DFT results

Q: What does r²SCAN give for CaAl3Si (I4mm)?
A: The Fermi-level density of states is 0.44 per eV per atom.